{"formula": "CoCs5O2S", "sg": "P4/mmm", "xc": "PBEsol", "formation enthalpy [eV per atom]": -1.04}
{"formula": "Cd3Cl3P", "sg": "Pm", "xc": "r2SCAN+D4", "formation enthalpy [eV per atom]": -0.92}